Simulation summary

r2SCAN run on MnPd4 in Cmmm finished: largest atomic moment = 4.17 μB, magnetisation = 0.83 T, size of the spin polarisation at Fermi level = 35 %, lead of parallel spins over the best other order = 13 meV per magnetic atom
r2SCAN run on Th2Tl in I4/mcm finished: formation energy = -0.17 eV per atom
r2SCAN+rVV10 run on Sc10Ge3Sb3 in Amm2 finished: mean surface energy of the equilibrium shape = 1.43 J/m², share of the equilibrium shape on its main form of face = 20 %, flatness of the equilibrium shape = 1.161, elongation of the equilibrium shape = 1.06, sphericity of the equilibrium shape = 0.96, formation energy of a 5 nm particle = -0.712 eV per atom
r2SCAN run on LiAg7(P2O7)4 in C2 finished: formation energy = -1.63 eV per atom
r2SCAN with spin-orbit coupling run on Cd4ZnTe5 in R3m finished: share of Rashba's pattern in the conduction edge's spins in r2SCAN = 100 %, share of the conduction edge's spins on one axis in r2SCAN = 50 %, overall share of the conduction edge's spins on one axis in r2SCAN = 50 %, valley splitting of the valence edge in r2SCAN = 0.000 meV
r2SCAN run on Ti3Cu4 in I4/mmm (remark: the magnetic order is undecided) finished: net magnetic moment = 0.07 μB per atom
r2SCAN+rVV10 run on BiCo2O6 in P-31m finished: largest atomic moment = 0.39 μB, magnetisation = 0.15 T, size of the spin polarisation at Fermi level = 78 %, lead of parallel spins over the best other order = 5 meV per magnetic atom
r2SCAN run on Y4N3 in C2/m finished: formation energy = -1.65 eV per atom
r2SCAN+rVV10 run on HoAgTeS in P3m1 finished: density = 6.67 g/cm³, energy above competing phases = 101 meV/atom
G₀W₀@r2SCAN run on tribarium silicate (Ba3SiO5) in I4/mcm, start: r²SCAN finished: least direct gap by G0W0 from r2SCAN = 5.76 eV, excess of the least direct gap over the band gap by G0W0 from r2SCAN = 0.03 eV
r2SCAN run on K2NiF4-type distrontium titanate finished: static dielectric constant = 59.9 [experiment: static permittivity 37 (ceramic, microwave frequency)]
r2SCAN run on Al7RhTi8N16 in P-1 finished: shear modulus = 183 GPa, Young's modulus = 449 GPa